Within r²SCAN, a two-dimensional crystal of Bi2PbTe4 is found to have an in-plane ⟨Y_2D⟩ of 75.42 N/m.